1. MgAgAs-type TiPtGe: r²SCAN enthalpy of formation -0.98 eV atom⁻¹
2. phosphorus trioxide (P4O6) (space group I-43m): r²SCAN+rVV10 enthalpy of formation -1.59 eV atom⁻¹; vs experimental value: P4O6 (P21/m): formation enthalpy = -1640.1 kJ/mol (298 K)
3. β-hafnium nitride chloride: r²SCAN+rVV10 enthalpy of formation -2.20 eV atom⁻¹
4. laitakarite (Bi4Se3): r²SCAN+D4 enthalpy of formation -0.31 eV atom⁻¹
5. Fe3GaSi2 (space group P6/mmm): r²SCAN enthalpy of formation -0.21 eV atom⁻¹
6. RaSm2W4O16 (space group C2/c): HSE06 enthalpy of formation -2.65 eV atom⁻¹
7. Cu16Zn8Sn7SiS32 (space group Cm): r²SCANh enthalpy of formation -0.62 eV atom⁻¹
8. Er2CuGa3 (space group P3m1): r²SCAN enthalpy of formation -0.68 eV atom⁻¹
9. Mg4Ni (space group P4/nbm): r²SCAN enthalpy of formation 0.06 eV atom⁻¹
10. K8Ag8Bi7ScCl40 (space group P-1): HSEsol enthalpy of formation -1.29 eV atom⁻¹
11. Hf3C2 (space group C2/m): r²SCAN enthalpy of formation -0.94 eV atom⁻¹
12. Hf4PdC3 (space group P63/mmc): r²SCAN enthalpy of formation -0.96 eV atom⁻¹